{"formula": "CuO", "sg": "R3m", "case": "+2.4% biaxial strain in the (0001) plane", "xc": "DFT (r2SCAN)", "density of electronic states g(E) within roughly 0.2 eV on either side of the Fermi level [states/eV per atom]": 1.258, "strain energy E_s [meV per atom]": 5.521, "mean biaxial stress (tension positive) [GPa]": 3.588}